Simulation summary

hexagonal NbSi2 (space group P6222), diffusion of interstitial boron by RPBE on rescaled r²SCAN geometries (remark: not checked against measurements; by separate channels that join only at a higher energy) => Em in the (001) plane (w/o ZPE) 2.04 eV, activation energy for migration in the (001) plane including r2SCAN zero-point energy 2.01 eV
hexagonal HfB2 (space group P6/mmm), diffusion of interstitial hydrogen by RPBE on rescaled r²SCAN geometries (remark: not checked against measurements) => Em in the (001) plane (w/o ZPE) 0.53 eV, activation energy for migration in the (001) plane including r2SCAN zero-point energy 0.49 eV